Calculated properties

Q: What does r2SCAN give for ScLiTe2 (R-3m, no. 166)?
A: The ΔE_f is -1.4 eV/atom.

Q: What does r2SCAN give for Ga2SiO3 (P2_1, no. 4)?
A: The ΔE_f is -2.0 eV/atom.

Q: What does r2SCAN give for Bi8Ca21Br18 (Fm-3m, no. 225)?
A: The ΔE_f is -1.8 eV/atom.

Q: What does r2SCAN give for Rb2GeF6 (Immm, no. 71)?
A: The ΔE_f is -2.9 eV/atom.

Task: estimate the r2SCAN+rVV10 result for Sn2TiAs4 (P2_1/m, no. 11).
Answer: ΔE_f -0.3 eV/atom

Task: estimate the r2SCAN+rVV10 result for RuSiO6 (C2, no. 5).
Answer: ΔE_f -1.5 eV/atom

Q: What does r2SCAN give for LaCa2Se (P4/nmm, no. 129)?
A: The ΔE_f is -1.1 eV/atom.

Task: estimate the r2SCAN result for La2Tc2O7 (Fd-3m).
Answer: ΔE_f -2.7 eV/atom

Q: What does r2SCAN+U give for IrFe2MnO6 (R-3, no. 148)?
A: The ΔE_f is -1.5 eV/atom.

Task: estimate the r2SCAN result for Co5Lu3Ca2C5 (P4_2, no. 77).
Answer: ΔE_f -0.2 eV/atom

Task: estimate the r2SCAN result for InGdO2 (C2/m, no. 12).
Answer: ΔE_f -2.6 eV/atom

Q: What does r2SCAN+rVV10 give for Bi2AgSbO6 (R3, no. 146)?
A: The ΔE_f is -1.2 eV/atom.